Q: What does DFT-r2SCAN give for a neutral missing P atom (site 2 of 6) in rhombohedral In₇P₆Sb (#160) (42-atom cell, from the pure elements)?
A: The energy of formation is 2.98 eV.

Q: What does OFR2 give for the (0001) surface of Ru2Rh (P-3m1) (12.8 Å film) (remark: doubtful: it includes the strain energy of another functional's geometry)?
A: The γ_surf is 2.19 J/m2.

Q: What does DFT-PBEsol give for tetragonal Hf₂Zr₂Pt₃Au (#107)?
A: The D(E) averaged from about 0.4 eV below to about 0.4 eV above EF is 0.835 states/eV per atom, the Voigt–Reuss–Hill shear modulus is 61.90 GPa, the VRH Young's modulus is 163.5 GPa, the highest Γ-point phonon frequency of the simulation cell is 201.0 cm⁻¹, the mixing enthalpy with respect to P4mm HfZrAu₂ and P4mm HfZrPt₂ is 7.940 meV per atom and the Hill-averaged Poisson ratio is 0.320.

Task: estimate the DFT-HSE06 result for neutral antisite In on the Bi sublattice in monoclinic Bi₂InSe₄I (#12) (24-atom cell).
Answer: calculated widest gap in the density of states around EF 1.516 eV and calculated ε(lowest unoccupied) − ε(highest occupied) 1.516 eV

Q: What does rVV10 give for a neutral missing Sb atom in tetragonal YCu₂Sb₂S₂O₄ (#139) (44-atom cell)?
A: The D(E) averaged from about 0.4 eV below to about 0.4 eV above EF is 0.419 states/eV per atom.

Q: What does HSEsol give for substitutional Fe on the Ni site in cubic ScRhNiZn (#216) (1 in 8)?
A: The D(E) averaged from about 0.4 eV below to about 0.4 eV above EF is 0.223 states/eV per atom.

Q: What does MACE-MPA-0 (machine-learned potential) give for monoclinic CuAg₂InP₂O₈ (#12) (remark: doubtful: the cell and its end members may not have kept one structure)?
A: The mixing enthalpy with respect to C2/m Ag₃InP₂O₈ and C2/m Cu₃InP₂O₈ is -25.45 meV per atom.

Task: estimate the DFT-r2SCAN result for the (100) surface plane of tetragonal SrScSb (#129) (4.5 Å film).
Answer: γ_surf 0.78 J/m2

Task: estimate the DFT-r2SCAN result for Co6Ga5Al (Cmmm).
Answer: D(E) averaged from about 0.4 eV below to about 0.4 eV above EF 0.562 states/eV per atom

Task: estimate the DFT-r2SCAN result for orthorhombic Zr₂Ru₃NiSi₂Ge (#38).
Answer: enthalpy of formation -0.64 eV per atom

Q: What does DFT-PBEsol give for tetragonal Y₃Lu₃Ru₄Ni₂ (#139)?
A: The polycrystalline longitudinal elastic wave velocity vl is 4.375 km s⁻¹, the transverse wave speed cT in a polycrystalline solid is 2.315 km s⁻¹ and the Debye temperature (elastic) is 293.1 K.

Task: estimate the DFT-r2SCAN result for a neutral native Ag interstitial in cubic Cs₂AgFeCl₆ (#225) (40-atom cell) (remark: not the ground state).
Answer: maximum atomic displacement in the host lattice 1.387 Å